Calculated properties

r2SCAN-D4//ωB97X-D3(BJ) gives gaseous PtI2 (name: platinum diiodide) (remark: not checked against measurements; the ion may have a lower form) an adiabatic ionization energy of 9.32 eV.

RPBE predicts that a single molybdenum adatom on Co(0001) whose surface layer is a quarter Zr (remark: functionals disagree on its spin; the added element's arrangement is assumed) has a distance to the nearest Co atom (at the easiest hop's saddle) of 2.10 Å, a height above the clean surface's outermost atom (at the easiest hop's saddle) of 1.16 Å, a Bader charge (at the easiest hop's saddle) of -0.18 e and a magnitude of its Hirshfeld spin moment (at the easiest hop's saddle) of 0.61 μB.

harmonic transition-state theory on r2SCAN+rVV10//rev-vdW-DF2 predicts that the reaction Mo(Cp)* → Mo(cyclo[CCHCHCHCH])* + H* on Si-terminated hexagonal MoSi2(10-11) (remark: the same calculation in rev-vdW-DF2 missed its lab check on barriers) has a log10 of the forward rate constant in s⁻¹ (200 °C) of -3.3, a log10 of the forward rate constant in s⁻¹ (300 °C) of -0.6, a log10 of the forward rate constant in s⁻¹ (400 °C) of 1.3 and a log10 of the backward rate constant in s⁻¹ (300 °C, per site at unit coverages) of -1.8.

CCSD(T)//ωB97X-D3(BJ) predicts that the bimolecular gas-phase insertion step SiCl2 + PtCl2(CO)2 → Pt(SiCl3)Cl(CO)2 (remark: the same calculation in ωB97M-V missed its lab check on transition metals' reaction enthalpies) has a reaction enthalpy at 298 K of -266.5 kJ/mol.

HSE06 + one-dimensional multiphonon theory predicts that a carbon dopant on an oxygen site in alpha-quartz SiO2 (spin state with total moment 2 μB for defect charge 0 and 1 μB for defect charge -1) (remark: from an extrapolated curve; depends on where the coupling is taken; such values missed their lab check badly, and real capture can be far faster) has a direct multiphonon capture cross-section at 300 K (electron capture at charge 0) of 1.4e-18 cm², a direct multiphonon capture cross-section at 150 K (electron capture at charge 0) of 8.4e-19 cm², a direct multiphonon capture cross-section at 450 K (electron capture at charge 0) of 3.3e-18 cm², a direct multiphonon capture coefficient at 300 K (electron capture at charge 0) of 2.4e-11 cm³/s and an activation energy of the capture cross-section near 300 K (electron capture at charge 0) of 0.04 eV.

optB88-vdW//rev-vdW-DF2 predicts that the reaction POF3* → PF3* + O* on Ir(111) precovered with 2.9 PF3 per nm² (1.03 nm² cell) (remark: the same calculation in rev-vdW-DF2 missed its lab check on clean surfaces' barriers; any barrier to entering the layer is left out) has an energy of the transition state relative to the gas-phase reactant of -0.54 eV.

dielectric-dependent r2SCAN hybrid on r2SCAN geometries predicts that Mg_Ga substitutional defect at a 90° Shockley partial with As core in cubic GaAs (F-43m, #216) (Burgers vector 1/6⟨112⟩, line along ⟨110⟩, glide plane (111), core structure: glide set, with the double-period reconstruction, one defect per 16.0 Å of line) (remark: the same calculation in r2SCAN missed its lab check in Si; includes the potential of a charged line, which depends on the cell) has a binding energy to the dislocation (positive if they attract, charge -1) of 0.78 eV.

transition-state theory on HSE06-D3(BJ)//r2SCAN+rVV10 predicts that the reaction Hhfac → hfac* + H* (by O-H scission; Hhfac = hexafluoroacetylacetone (enol)) on a-Al2O3 (7.2 OH/nm²) (10 Pa gas pressure, 1.11 nm² cell) (remark: r2SCAN+rVV10 missed its lab check on sticking probabilities; no saddle was found; one patch of a glass that a learned potential made; the path is probably at a poor site; the product can fall back, so it assumes a further step that takes 1 s; the slab has a lower form; with estimated vibrations) has a log10 of the net rate per site in s⁻¹, ignoring competing reactions (150 °C) of -6.7, a log10 of the net rate per site in s⁻¹, ignoring competing reactions (250 °C) of -8.4, a log10 of the net rate per site in s⁻¹, ignoring competing reactions (350 °C) of -9.5 and a log10 of the net rate per site in s⁻¹, ignoring competing reactions (450 °C) of -10.3.

optB88-vdW//r2SCAN+rVV10 predicts that the reaction SiMe3(NEt2) → SiMe3* + NEt2* (SiMe3(NEt2) = (diethylamino)trimethylsilane) on bare TiN(100) surface (1.16 nm² supercell) (remark: r2SCAN+rVV10 missed its lab check on barriers) has an activation barrier (from the adsorbed state) of 1.47 eV and a transition-state energy (relative to the separated reactants) of 0.47 eV.

scalar-relativistic r2SCAN predicts that an isolated pair of neutral Br and Tc atoms (lowest electronic state found, the interaction energy over the bare nuclei's repulsion) (remark: not checked against measurements; r2SCAN's free Tc atom has a configuration that isn't the lowest in CCSD(T)) has a screening function (1.6 Å apart) of 0.000760, a screening function (1.8 Å apart) of 0.000143, a screening function (2 Å apart) of -0.000170 and a screening function (2.2 Å apart) of -0.000314.

r2SCAN+rVV10 gives B-doped monoclinic ZrO2 (P21/c) with B on 6.25% of cation sites and charge-compensating vacancies on 1.56% of O sites (stress-free, Zr30B2O63 SQS supercell, one configuration) (remark: not checked against measurements) an energy relative to the polar Pca21 phase of -44.9 meV per formula unit.

RPBE gives F on Rh's site in Rh (Fm-3m) (remark: not checked against measurements) a formation energy relative to that of F's most stable site of 0.00 eV.